Calculations on a Hf atom (bonded to 1 F at 1.95 Å and 5 O at 1.98 to 2.40 Å; bonded to the added F; 0.6 Å into the amorphous HfO2 from the interface) at an O vacancy with added 2 F (charge 0; 1.4 Å into the amorphous InGa3Zn2O8 from the interface) in a stack of amorphous HfO2 film on amorphous InGa3Zn2O8 with HSE06 ΔSCF (remark: atoms' shifts narrowly missed their lab check; one small model of the interface; includes a wider rearrangement of the stack; the frozen core made Hf's shifts 21% too large in test molecules) yield a Hf 4f core-electron binding energy shift (ΔCEBE), zeroed at the interior average of the amorphous HfO2 film without the defect of 0.31 eV. With r2SCAN ΔSCF on HSE06+D3(BJ) geometries, we obtain for a Hf atom (bonded to 6 O at 1.98 to 2.34 Å; 2.4 Å from the defect's centre; 2.5 Å into the amorphous HfO2 from the interface) at an O vacancy (charge +2; 1.5 Å into the amorphous HfO2 from the interface) in a stack of amorphous HfO2 on monolayer WSe2 (remark: atoms' shifts narrowly missed their lab check; one small model of the interface; includes a wider rearrangement of the stack; the frozen core made Hf's shifts 21% too large in test molecules) a Hf 4f core-electron binding energy shift (ΔCEBE), zeroed at the interior average of the amorphous HfO2 film without the defect of 0.23 eV. Calculations on a Hf atom (bonded to 5 O at 1.97 to 2.11 Å; 3.2 Å from the defect's centre; 2.1 Å into the amorphous HfO2 from the interface) at an O dangling bond (backed by one Hf) (charge +1; 2.5 Å into the amorphous HfO2 from the interface) in a stack of amorphous HfO2 on monolayer WS2 with HSE06 ΔSCF on HSE06+D3(BJ) geometries (remark: atoms' shifts narrowly missed their lab check; one small model of the interface; atoms move off their sites; the frozen core made Hf's shifts 21% too large in test molecules) yield a Hf 4f core-electron binding energy shift (ΔCEBE), zeroed at the interior average of the amorphous HfO2 film without the defect of -0.12 eV. With r2SCAN ΔSCF, we obtain for Hf incorporated on the Si sublattice neighboring a vacant N site in beta-Si3N4 (charge -3, on the N site with 3 Si at 1.73 to 1.74 Å, atom: Hf with 3 N at 2.05 to 2.09 Å and 2 Si at 2.57 Å, part of the defect) (remark: such values missed their lab check, which had only other elements; the frozen core may make Hf's shifts 10 to 20% too large) a ΔEB(Hf 4f) relative to Hf_Si (q = 0) of -3.69 eV, an initial-state component of the Hf 4f XPS chemical shift, referenced to hafnium substituting for silicon in the 0 charge state of -3.14 eV and a core-hole screening contribution to the Hf 4f binding-energy shift with respect to substitutional Hf_Si with charge 0 of -0.55 eV. With r2SCAN ΔSCF, we obtain for a Hf atom (bonded to 5 O at 2.03 to 2.29 Å and 1 N at 2.14 Å; bonded to the added N; 3.0 Å into the amorphous HfO2 from the electrode's outer plane) at N on O's site (2.1 Å into the amorphous HfO2 from the electrode's outer plane) in a stack of a-HfO2 between two TaN(001) contacts (4.8 extra O/nm²) (remark: atoms' shifts narrowly missed their lab check; one small model of the interface; the stack has a lower, rebuilt form; includes a wider rearrangement of the stack; without the defect, a final state screened by an electron from the metal, up to 1 eV under the poorly screened one; the frozen core made Hf's shifts 21% too large in test molecules) a ΔBE (Hf 4f, same atom, with defect minus without) of -0.39 eV. With PBEsol ΔSCF on r2SCAN geometries, we obtain for Hf incorporated on the Ga sublattice neighboring N incorporated on the O sublattice in β-Ga2O3 (charge 0, on the O site with 4 Ga at 1.87 to 2.07 Å and the Ga site with 6 O at 1.94 to 2.07 Å, atom: Hf with 5 O at 2.01 to 2.19 Å and 1 N at 2.10 Å, part of the defect) (remark: such values missed their lab check, which had only other elements; the frozen core may make Hf's shifts 10 to 20% too large) a ΔEB(Hf 4f) relative to Hf_Ga (q = +1) of -0.79 eV. Calculations on a Hf atom (bonded to 6 O at 2.00 to 2.36 Å and 1 N at 2.64 Å; 2.5 Å from the defect's centre; 2.8 Å into the monoclinic HfO2(010) from the electrode's outer plane) at an O vacancy (4.4 Å into the monoclinic HfO2(010) from the electrode's outer plane) in a stack of monoclinic HfO2(010) between TiN(001) electrodes with r2SCAN ΔSCF (remark: atoms' shifts narrowly missed their lab check; one small model of the interface; the stack has a lower, rebuilt form; without the defect, a final state screened by an electron from the metal, up to 1 eV under the poorly screened one; the frozen core made Hf's shifts 21% too large in test molecules) yield a ΔBE (Hf 4f, same atom, with defect minus without) of -0.41 eV. With PBEsol ΔSCF on HSE06 geometries, we obtain for a Hf atom (bonded to 6 O at 2.00 to 2.31 Å and 1 F at 2.66 Å; bonded to the added F; 3.1 Å into the amorphous HfO2 from the interface) at an O vacancy with added F (charge +1; 0.5 Å into the amorphous HfO2 from the interface) in a stack of HfO2 on Si(001) (remark: atoms' shifts narrowly missed their lab check; one small model of the interface; a final state kept from drawing electrons into an empty level; the frozen core made Hf's shifts 21% too large in test molecules) a ΔBE (Hf 4f, same atom, with defect minus without) of 0.12 eV, a ΔEB^initial(Hf 4f) vs. the same atom without the defect of 0.03 eV and a final-state contribution to the Hf 4f core-level shift relative to the same atom without the defect of 0.09 eV. Calculations on Sc incorporated on the Hf sublattice neighboring a vacant O site in monoclinic HfO2 (charge -1, on the O site with 4 Hf at 2.14 to 2.25 Å, atom: Hf with 6 O at 2.05 to 2.21 Å, 2.1 Å from the defect) with PBEsol ΔSCF on r2SCAN geometries (remark: such values missed their lab check, which had only other elements; the frozen core may make Hf's shifts 10 to 20% too large) yield an EB(Hf 4f) − EB(Hf 4f, perfect crystal) of -0.83 eV. With PBEsol ΔSCF on HSE06 geometries, we obtain for a Hf atom (bonded to 6 O at 2.05 to 2.30 Å; 2.1 Å from the defect's centre; 4.1 Å into the monoclinic HfO2 from the interface) at an O vacancy (charge 0; 5.9 Å into the monoclinic HfO2 from the interface) in a stack of monoclinic HfO2(001) on amorphous SiO2 (remark: atoms' shifts narrowly missed their lab check; one small model of the interface; the frozen core made Hf's shifts 21% too large in test molecules) a Hf 4f XPS chemical shift from the mean line inside the monoclinic HfO2 layer of the defect-free stack of -0.63 eV, an initial-state term of ΔEB(Hf 4f) relative to the mean EB inside defect-free monoclinic HfO2 of -0.27 eV and a final-state term of ΔEB(Hf 4f) relative to the mean EB inside defect-free monoclinic HfO2 of -0.36 eV. Calculations on a Hf atom (bonded to 6 O at 1.98 to 2.35 Å; 3.7 Å into the amorphous HfO2 from the SiO2/HfO2 interface nearest the channel's lower face) in a stack of HfO2 on Si(001) with an interfacial SiO2 layer with HSE06 ΔSCF (remark: atoms' shifts narrowly missed their lab check; one small model of the interface; a final state kept from drawing electrons into an empty level; the frozen core made Hf's shifts 21% too large in test molecules) yield a Hf 4f core-level shift with respect to the mean binding energy in the a-HfO2 interior of -0.23 eV. Calculations on Hf incorporated on the Al sublattice neighboring Hf incorporated on the Al sublattice in sapphire (Al2O3) (charge -2, atom: Hf with 6 O at 2.02 to 2.29 Å, part of the defect) with HSE06 ΔSCF on r2SCAN geometries (remark: such values missed their lab check, which had only other elements; the frozen core may make Hf's shifts 10 to 20% too large; less sure, as charge may have moved towards the hole) yield a ΔEB(Hf 4f) relative to Hf_Al (q = +1) of -5.04 eV. With HSE06 ΔSCF, we obtain for a Hf atom (bonded to 7 O at 1.99 to 2.43 Å; 4.0 Å from the defect's centre; 0.4 Å into the amorphous HfO2 from the interface) at a Ga vacancy with added 2 H (charge +2; spin moment 1 μB; 2.3 Å into the amorphous InGaZnO4 from the interface) in a stack of amorphous HfO2 on amorphous InGaZnO4 (remark: atoms' shifts narrowly missed their lab check; one small model of the interface; the mean of any spin-split line; includes a wider rearrangement of the stack; atoms move off their sites; the frozen core made Hf's shifts 21% too large in test molecules) a Hf 4f core-electron binding energy shift (ΔCEBE), zeroed at the interior average of the amorphous HfO2 film without the defect of 0.72 eV. Calculations on a Hf atom (bonded to 6 O at 1.92 to 2.39 Å; 2.5 Å from the defect's centre; 6.1 Å into the amorphous HfO2 from the interface) at an O vacancy (charge +2; 4.2 Å into the amorphous HfO2 from the interface) in a stack of HfO2 (amorphous) on MoS2 (monolayer) with PBEsol ΔSCF on HSE06+D3(BJ) geometries (remark: atoms' shifts narrowly missed their lab check; one small model of the interface; the frozen core made Hf's shifts 21% too large in test molecules) yield a Hf 4f core-electron binding energy shift (ΔCEBE), zeroed at the interior average of the amorphous HfO2 film without the defect of 0.40 eV, an initial-state term of the Hf 4f XPS chemical shift, measured from the mean peak position within the amorphous HfO2 layer of the model without the defect of 0.39 eV and a core-hole screening part of the hafnium 4f XPS peak shift from the mean position inside the defect-free amorphous HfO2 layer of 0.01 eV. Calculations on a Hf atom (bonded to 6 O at 2.01 to 2.22 Å; 2.2 Å from the defect's centre; 1.1 Å into the orthorhombic Hf0.5Zr0.5O2 from the interface) at an O vacancy (charge +2; at the interface) in a stack of orthorhombic Hf0.5Zr0.5O2(100) on amorphous Al2O3 with PBEsol ΔSCF on HSE06 geometries (remark: atoms' shifts narrowly missed their lab check; one small model of the interface; the alloy is an ordered stand-in; the frozen core made Hf's shifts 21% too large in test molecules) yield a ΔBE (Hf 4f, same atom, with defect minus without) of 0.77 eV, a ΔEB^initial(Hf 4f) vs. the same atom without the defect of 0.76 eV and a final-state contribution to the Hf 4f core-level shift relative to the same atom without the defect of 0.01 eV. Calculations on a Hf atom (bonded to 5 O at 1.97 to 2.24 Å and 1 N at 2.16 Å; bonded to the added N; 1.5 Å into the orthorhombic Hf0.5Zr0.5O2 from the interface) at an O vacancy with added N (charge +3; spin moment 2 μB; 0.1 Å into the orthorhombic Hf0.5Zr0.5O2 from the interface) in a stack of Hf0.5Zr0.5O2 (orthorhombic, (100) orientation) on SiO2 (amorphous) with HSE06 ΔSCF (remark: atoms' shifts narrowly missed their lab check; one small model of the interface; the alloy is an ordered stand-in; the mean of any spin-split line; includes a wider rearrangement of the stack; atoms move off their sites; the frozen core made Hf's shifts 21% too large in test molecules) yield a ΔBE (Hf 4f, same atom, with defect minus without) of 0.85 eV.